Calculated properties

Q: What does r2SCAN meta-GGA give for Hf<sub>Ti</sub> in B11 TiAg (P4/nmm) (1 of 16 replaced)?
A: The ΔE<sub>sub</sub> is 0.09 eV.